Calculated properties

MgCdSSe in P3m1, No. 156, Sb$_\text{S}$ (site 3 of 3), 1 in every 9 substituted / optB88-vdW (remark: doubtful: it includes the strain energy of another functional's geometry) / substitutional energy 3.7 eV
BiSb3Se2Te4 in Pm / PET-OMAD-S+D3(BJ) (machine-learned potential) / Voigt–Reuss–Hill shear modulus 20.72 GPa / VRH-averaged elastic modulus E 54.19 GPa / highest phonon frequency at q = 0 for the cell used in the calculation 172.1 cm-1 / enthalpy of mixing ΔH$_{mix}$ from the R$\bar{3}$m end members Sb$_{2}$SeTe$_{2}$ and Bi$_{2}$SeTe$_{2}$ 0.133 meV per atom / ν$_{VRH}$ 0.308
(100)-oriented InAl$_{2}$NP$_{2}$ surface in I$\bar{4}$m2, No. 119, t$_{film}$ = 5.6 Å / TASK / electron affinity χ 3.9 eV
(11$\bar{2}$0)-oriented Pt$_{3}$Ni surface in R$\bar{3}$m, No. 166, t$_{film}$ = 5.4 Å / DFT (PBEsol) / D(E) averaged from about 0.2 eV below to about 0.2 eV above E$_{F}$ 2.042 states/eV per atom / spin polarisation in the vicinity of the Fermi level -27.35 % / highest spin magnetic moment among all atomic sites 0.862 μB